| crystal | space group | system | method | remark | average distance between the defect H atom and 2 neighboring La atoms [angstrom] | total spin magnetic moment [μ_B] |
|---|---|---|---|---|---|---|
| rhombohedral LaAlO3 | R-3c | magnesium–hydrogen complex (Mg_{Al}–H_{i}), C1-symmetric defect with net charge -2 | r2SCAN | may depend on the cell's size and k-points | 2.000 | 0 |